Simulation summary

Q: What does HSE06 ΔSCF on r2SCAN+rVV10 geometries give for an N atom (in C10H24MoN3; bonded to 2 C and Mo) of the adsorbed product of the step N-H* + Mo(NtBu)2(NMe2)2 → N-Mo(NtBu)2(NMe2)* + HNMe2 on Si3N4(0001) (β phase, NH2: 6.0 nm⁻², NH: 6.0 nm⁻²) (θ = 0.67 nm⁻²) (remark: its lab check passed, but had no case like this; the product may have lower forms)?
A: The core-level N 1s binding energy (from the vacuum level of the adsorbate-free surface, calibrated to one measured line) is 402.35 eV and the core-level N 1s binding-energy shift (relative to the substrate's own line) is 1.91 eV.

Q: What does r2SCAN ΔSCF on r2SCAN+rVV10 geometries give for an N atom (bonded to H and 2 C, and to Si of the surface) of intact adsorbed HNMe2 on dried amorphous SiO2, with strained, exposed Si and 1.4 free OH per nm² (coverage 0.69 per nm²) (remark: its lab check passed, but had no case like this; one small patch, and a learned potential made the glass; the surface is metastable, as it has a lower form)?
A: The core-level N 1s binding energy (from the vacuum level of the adsorbate-free surface, calibrated to one measured line) is 407.46 eV.